{"formula": "CrMoO6", "sg": "P4mm", "xc": "SevenNet-l3i5 (machine-learned potential)", "remark": "doubtful: it relaxed to a cell whose proportions differ from the given one's by over 8%", "lowest zone-center optical phonon frequency (negative if imaginary) [cm^-1]": -235.6}
{"formula": "GaP (gallium phosphide)", "case": "+2% [110] uniaxial strain, lateral dimensions fixed", "xc": "GGA-PBEsol", "lowest zone-center optical phonon frequency (negative if imaginary) [cm^-1]": 344.0}
{"formula": "NbP (niobium phosphide)", "sg": "I41md", "case": "at 7.5 GPa", "xc": "GGA-PBE", "lowest zone-center optical phonon frequency (negative if imaginary) [cm^-1]": 184.3}
{"formula": "MgPb2Se2Te", "sg": "Imm2", "xc": "MACE-MPA-0 (machine-learned potential)", "lowest zone-center optical phonon frequency (negative if imaginary) [cm^-1]": -121.2}